Computed values

Formula	Space group	Case	Functional	Result
VMn2Al5	I4/mmm, No. 139	-	GGA-PBEsol	transverse speed of sound in a polycrystal 4.510 km/s; elastic Debye temperature 622.7 K
La2CuO4	Cmce	Sr substituting for La, 1 in 8	r²SCAN	lattice constant a 5.310 Å; lattice constant b 13.20 Å; lattice constant c 5.352 Å; mean distance from the doped site to its 8 nearest neighbours 2.685 Å; change in volume per atom -1.563 %